formula	space group	case	functional	remark	result
Sc3AuO6	P-1	-	MACE-MPA-0 (machine-learned potential)	-	V/N 11.9 Å³/atom
CaCo2SiP	I4mm	neutral Si vacancy, 25-atom cell	vdW-DF-cx	-	density of electronic states g(E) within roughly 0.4 eV on either side of the Fermi level 0.610 states/eV per atom
yttrium orthotantalate	Pmn2₁, #31	-	DFT (PBEsol)	-	effective mass of electrons 2.83 m_0
cotunnite (plumbous chloride)	-	(110) surface, thickness t = 7.2 Å	DFT-LDA	doubtful: it includes the strain energy of another functional's geometry	E_surf 0.35 J/m2
PbBiVO5	P-1	neutral V vacancy, 32-atom cell, from the pure elements	hybrid DFT (HSE06)	-	ΔEf 13.98 eV
K3RbLi4Te4	I4mm	-	hybrid DFT (HSE06)	-	formation enthalpy -1.20 eV per atom
V₂MoB₄	Immm, #71	Ga_B center (9-fold site), sublattice concentration 1/20	DFT (r2SCAN)	-	density of electronic states g(E) within roughly 0.4 eV on either side of the Fermi level 0.404 states/eV per atom
Fe₂Zr₂CSi₂	C2/m, #12	(100) surface, thickness t = 4.0 Å	DFT (PBEsol)	-	density of electronic states g(E) within roughly 0.2 eV on either side of the Fermi level 0.885 states/eV per atom
HfCo6Ga5	Cmmm	-	PET-OMat-S (machine-learned potential)	without LO-TO splitting	top zone-centre optical mode 252 cm^-1
GdSI	-	Cl_S center in a sheet, sublattice concentration 1/12	DFT (r2SCAN)	-	calculated maximum gap around the Fermi energy 2.896 eV; calculated highest occupied to lowest unoccupied eigenvalue gap 0.000 eV
HfRuPdGa	I4̄m2, #119	neutral V_Ga center, 32-atom host supercell	DFT (PBEsol)	-	density of electronic states g(E) within roughly 0.4 eV on either side of the Fermi level 0.399 states/eV per atom
Co₂Ge₃O₈	C2/m, #12	(100) surface, thickness t = 9.5 Å	HISS	-	EA 1.90 eV
Rh2Pt3	I4/mmm	-	hybrid DFT (HSE06)	-	calculated band gap 0.00 eV
ordered Ga₀.₄Al₀.₆	R3̄m, #166	-	DFT-LDA	-	density of electronic states g(E) within roughly 0.4 eV on either side of the Fermi level 0.363 states/eV per atom
Ta₂Nb₄Si₅	C2/c, #15	W_Ta center, sublattice concentration 1/8	DFT (PBEsol)	-	density of electronic states g(E) within roughly 0.4 eV on either side of the Fermi level 0.521 states/eV per atom
VPt4S3Se7	Cm	sheet, 1 layer	rVV10	-	formation enthalpy -0.29 eV per atom